Crystal  Case  Functional  Remark  ¹⁷O QCC (C_Q) [MHz]  EFG tensor asymmetry
underdense amorphous InGaZnO4 of density 4.75 g/cm³  O atom (bonded to 3 In; 3.25 Å from the defect) at interstitial H (charge -1; as a hydroxyl; nearest metals In at 2.7 Å, In at 2.8 Å, In at 2.8 Å, Ga at 2.8 Å and Ga at 2.9 Å)  r2SCAN meta-GGA  such values missed their lab check; a learned potential made the glass; it may ionize in a larger cell; metals trap two of the electrons, and in HSE06 such forms are almost never as stable as charge +1; includes a lasting rearrangement of the glass  5.02  0.17